Calculated properties

Compound  Space group  Method  Pressure derivative of the highest zone-centre vibrational frequency [cm⁻¹ per GPa]  Gruneisen parameter of the highest-frequency Gamma-point phonon  dω/dP of the highest Raman-active mode [cm⁻¹ per GPa]  Minimum Grüneisen parameter of zone-center modes above 50 cm⁻¹  Hydrostatic bulk modulus [GPa]  Highest Γ-point phonon frequency without LO–TO splitting [cm⁻¹]
La2NBrCl2  C2/m, #12  r²SCAN  7.06  0.57  7.06  0.34  44  549